Simulation summary

compound & system & method & Ba–O nearest-neighbour bond length for charge 0 [Å] & distance of the Ba atom from the lattice site, charge 0 [Å] & Ba–O nearest-neighbour bond length for charge -1 [Å] & distance of the Ba atom from the lattice site, charge -1 [Å] \\
\hline
normal spinel MgAl2O4 & Ba dopant on an Al site (Ba_Al) & r²SCAN & 2.27 & 0.08 & 2.41 & 0.05 \\